1. a-InGaZnO4 at a low density of 5.53 g/cm³, Zn atom (with a share of the trapped electrons; neighbours O at 1.95 Å; H at 1.67 Å; nearest metal In at 2.56 Å; 1.22 Å from the defect) at an O vacancy holding one H (charge -1; as H on metal; the missing O was bonded to 1 In and 2 Zn; nearest metals Zn at 1.2 Å, In at 1.9 Å, Zn at 2.1 Å, Ga at 3.1 Å and Zn at 3.7 Å): r²SCAN (remark: not checked against measurements; a learned potential made the glass; metals trap two of the electrons, and in HSE06 such forms are almost never as stable as charge +1; includes a lasting rearrangement of the glass; without the cell's charged background, about 0.2 eV higher per unit of positive charge; with the core hole its sign may differ) Zn 1s BE shift (initial state only) vs. mean Zn BE of the defect-free film 1.41 eV, Zn 1s BE shift (initial state only, same atom, defective minus pristine) 1.17 eV